Calculated properties

transition-state theory on rev-vdW-DF2//r2SCAN+rVV10 run on bare W(110), ZrCl4 adsorbed on a full inhibitor layer of butanethiol (bound by BuSH → C4H9* + S* + ½ H2; 2.7 per nm²), less one molecule per cell,, 1.48 nm² cell, gas at 10 Pa (remark: not checked against measurements; with estimated vibrations) finished: base-10 logarithm of the equilibrium fractional coverage of the intact adsorbate at 250 °C, without reactions = 0.0